Computed values

With r²SCAN, we obtain for Cu2PtAl in F-43m, #216 a permittivity at 633 nm (ε1) of -8.0 and a permittivity at 633 nm (ε2) of 4.8.
Calculations on Sc4Rh3Ag in P4/mmm, #123 with r²SCAN yield a permittivity at 633 nm (ε1) of -5.6 and a permittivity at 633 nm (ε2) of 9.0.
With r²SCAN, we obtain for BaMg2Ge2 in P4/nmm, #129 a permittivity at 633 nm (ε1) of 10 and a permittivity at 633 nm (ε2) of 9.7.
With r²SCAN, we obtain for MgIrPtGa in F-43m, #216 a permittivity at 633 nm (ε1) of -3.2 and a permittivity at 633 nm (ε2) of 17.